LiNiO2 (lithium nickel oxide) (C2/m, monoclinic) was studied in r2SCAN+U, where its shear modulus equals 83 GPa and its Young's modulus equals 207 GPa. Ni6AuGe2 (P-3m1) was studied in r2SCAN meta-GGA, where its shear modulus equals 50 GPa and its Young's modulus equals 137 GPa. Within r2SCAN+rVV10, GdCe3SrRb7S12 (P2, monoclinic) is found to have a shear modulus of 21 GPa and a Young's modulus of 54 GPa. Within r2SCAN+rVV10, ZrMoN (zirconium molybdenum nitride) (P4/nmm, tetragonal) is found to have a shear modulus of 148 GPa and a Young's modulus of 374 GPa. Within r2SCAN meta-GGA, Sc7As3Se (P4/nmm) is found to have a shear modulus of 58 GPa and a Young's modulus of 143 GPa. BeGeO3 (P6_3cm, hexagonal) was studied in r2SCAN meta-GGA, where its shear modulus equals 124 GPa and its Young's modulus equals 306 GPa. Within r2SCAN+rVV10, K5(CN2)2Br (I4/mmm) is found to have a shear modulus of 19 GPa and a Young's modulus of 48 GPa. IrB6O12 (R-3) was studied in r2SCAN+rVV10, where its shear modulus equals 26 GPa and its Young's modulus equals 61 GPa.